r²SCAN run on La5Si3O in No. 69, F atom occupying an O lattice site, substitution level 1/4 finished: ⟨dNN⟩ (dopant site, 4-fold coordination) = 2.501 Å, per-atom volume change ΔV/V0 = -0.236 %
r²SCAN run on Mg4CdZn3O8 in P3m1, Fe substituting for Zn (site 2 of 3), 1 in 12 (remark: doubtful: the run may have ended in a false, metastable or unconverged electronic or spin state) finished: ⟨dNN⟩ (dopant site, 4-fold coordination) = 1.967 Å, per-atom volume change ΔV/V0 = 0.219 %
r²SCAN run on ZnCa2O3 in No. 36, S atom occupying an O lattice site (4-fold site), substitution level 1/24 (remark: doubtful: the result may have an error that comes from the set-up or the analysis) finished: ⟨dNN⟩ (dopant site, 4-fold coordination) = 2.423 Å
GGA-PBEsol run on ordered ZnSe0.375Te0.625 in No. 156, Cl atom occupying a Se lattice site (site 3 of 3), substitution level 1/9 (remark: doubtful: the k-mesh, or the interpolation on it, may be too coarse) finished: ⟨dNN⟩ (dopant site, 4-fold coordination) = 2.661 Å
r²SCAN run on Sr2PbO4-type dicadmium stannate, H atom occupying an O lattice site (4-fold site), substitution level 1/16 (remark: doubtful: the result may have an error that comes from the set-up or the analysis) finished: ⟨dNN⟩ (dopant site, 4-fold coordination) = 2.326 Å
HSE run on HP2-silicon(IV) sulfide, Au atom occupying a Si lattice site (site 3 of 3), substitution level 1/12 (remark: doubtful: a label or description may not fit the structure that was computed) finished: ⟨dNN⟩ (dopant site, 4-fold coordination) = 2.815 Å
GGA-PBEsol run on SnMnNa2Se4 in No. 82, Ga atom occupying a Sn lattice site, substitution level 1/4 finished: ⟨dNN⟩ (dopant site, 4-fold coordination) = 2.417 Å, per-atom volume change ΔV/V0 = -7.335 %
r²SCAN run on YCaO4 in No. 8, P atom occupying an O lattice site (site 2 of 4), P doping level: 25% finished: ⟨dNN⟩ (dopant site, 4-fold coordination) = 3.099 Å, per-atom volume change ΔV/V0 = 24.35 %
r²SCAN run on alpha-cristobalite germanium oxide, Ag atom occupying a Ge lattice site, substitution level 1/8 finished: ⟨dNN⟩ (dopant site, 4-fold coordination) = 1.958 Å, per-atom volume change ΔV/V0 = 5.067 %
r²SCAN run on ordered InAs0.375Sb0.625 in No. 8, S atom occupying an As lattice site (site 2 of 3), substitution level 1/9 (remark: doubtful: the k-mesh, or the interpolation on it, may be too coarse) finished: ⟨dNN⟩ (dopant site, 4-fold coordination) = 2.736 Å
r²SCAN run on reidite (ZrSiO4) in I41/a, Pt substituting for Si, 1 in 8 (remark: doubtful: the cells may differ in a second way, such as a distortion that only some of them made, so their differences needn't come from the stated change) finished: ⟨dNN⟩ (dopant site, 4-fold coordination) = 1.955 Å
HSE run on La2CaO4 in No. 227, P atom occupying an O lattice site, substitution level 1/16 finished: ⟨dNN⟩ (dopant site, 4-fold coordination) = 2.988 Å, per-atom volume change ΔV/V0 = 2.854 %
r²SCAN run on α-tellurium(IV) oxide, Na atom occupying a Te lattice site, Na doping level: 12.5% finished: ⟨dNN⟩ (dopant site, 4-fold coordination) = 2.342 Å, per-atom volume change ΔV/V0 = -4.913 %
r²SCAN run on chalcopyrite CdSnAs2 in I-42d, In substituting for Sn, 1 in 8 finished: ⟨dNN⟩ (dopant site, 4-fold coordination) = 2.631 Å
r²SCAN run on SnGe2Si3N8 in No. 166, O atom occupying a N lattice site (next to 1 Ge and 3 Si), substitution level 1/16 (remark: doubtful: the result may have an error that comes from the set-up or the analysis) finished: ⟨dNN⟩ (dopant site, 4-fold coordination) = 1.987 Å
HSE run on thortveitite (Sc2Si2O7) in C2/m, Ir substituting for Si, 1 in 8 finished: ⟨dNN⟩ (dopant site, 4-fold coordination) = 1.930 Å, per-atom volume change ΔV/V0 = 1.780 %
r²SCAN run on AgInTe2 (silver indium ditelluride) in No. 122, Zn atom occupying an In lattice site, substitution level 1/8 finished: ⟨dNN⟩ (dopant site, 4-fold coordination) = 2.659 Å, per-atom volume change ΔV/V0 = -1.849 %
r²SCAN run on GeS2 (germanium disulphide) in No. 43, Cd atom occupying a Ge lattice site (site 1 of 2), substitution level 1/12 finished: ⟨dNN⟩ (dopant site, 4-fold coordination) = 2.591 Å, per-atom volume change ΔV/V0 = 3.179 %
r²SCAN run on stannite Cu2HgGeS4 in I-42m, Te substituting for Cu, 1 in 10 (remark: doubtful: the cells may differ in a second way, such as a distortion that only some of them made, so their differences needn't come from the stated change) finished: ⟨dNN⟩ (dopant site, 4-fold coordination) = 2.717 Å
r²SCAN run on wurtzite zinc monoxide, Cr atom occupying a Zn lattice site, substitution level 1/24 (remark: doubtful: the run may have ended in a false, metastable or unconverged electronic or spin state) finished: ⟨dNN⟩ (dopant site, 4-fold coordination) = 1.991 Å
r²SCAN run on Cu2YLaO2Te2 in No. 99, Br atom occupying a Te lattice site (site 1 of 2), substitution level 1/8 finished: ⟨dNN⟩ (dopant site, 4-fold coordination) = 3.323 Å, per-atom volume change ΔV/V0 = 3.048 %
r²SCAN run on tetragonal AGS, Bi atom occupying an Ag lattice site, Bi doping level: 25% (remark: doubtful: the cells may differ in a second way, such as a distortion that only some of them made, so their differences needn't come from the stated change) finished: ⟨dNN⟩ (dopant site, 4-fold coordination) = 2.927 Å
r²SCAN run on 6H-carborundum, S atom occupying a C lattice site (site 1 of 3), substitution level 1/24 (remark: doubtful: the cell, or its vacuum, may be too small for this result) finished: ⟨dNN⟩ (dopant site, 4-fold coordination) = 2.269 Å
r²SCAN run on BaPdNiO4 in Imma, La substituting for Ba, 1 in 4 finished: ⟨dNN⟩ (dopant site, 4-fold coordination) = 2.319 Å, per-atom volume change ΔV/V0 = -3.794 %
HSE run on CdBi2PbO6 in R3, F substituting for O (site 1 of 2), 1 in 24 finished: ⟨dNN⟩ (dopant site, 4-fold coordination) = 2.523 Å
r²SCAN run on Nb2Cu3O8 in No. 2, B atom occupying a Cu lattice site (site 1 of 2), substitution level 1/6 (remark: not the ground state; doubtful: a label or description may not fit the structure that was computed) finished: ⟨dNN⟩ (dopant site, 4-fold coordination) = 1.742 Å
r²SCAN run on scheelite-type barium tungsten oxide, Ag atom occupying a W lattice site, substitution level 1/8 finished: ⟨dNN⟩ (dopant site, 4-fold coordination) = 1.939 Å, per-atom volume change ΔV/V0 = 0.008 %
HSE run on theta-Al2O3 in C2/m, W substituting for Al (4-fold site), 1 in 12 (remark: doubtful: a label or description may not fit the structure that was computed) finished: ⟨dNN⟩ (dopant site, 4-fold coordination) = 2.047 Å
r²SCAN run on ZnN6 in C2, Cl substituting for Zn, 25% Cl (remark: doubtful: a label or description may not fit the structure that was computed) finished: ⟨dNN⟩ (dopant site, 4-fold coordination) = 2.351 Å
HSE run on corundum-type indium sesquioxide in No. 167, Si atom occupying an O lattice site, substitution level 1/18 finished: ⟨dNN⟩ (dopant site, 4-fold coordination) = 2.122 Å, per-atom volume change ΔV/V0 = 12.64 %
r²SCAN run on Al6C3N2 in No. 166, Br atom occupying a N lattice site, substitution level 1/8 (remark: doubtful: the k-mesh, or the interpolation on it, may be too coarse) finished: ⟨dNN⟩ (dopant site, 4-fold coordination) = 2.451 Å
r²SCAN run on PbZr2O2 in No. 139, Hf atom occupying a Zr lattice site, Hf doping level: 25% (remark: doubtful) finished: ⟨dNN⟩ (dopant site, 4-fold coordination) = 2.116 Å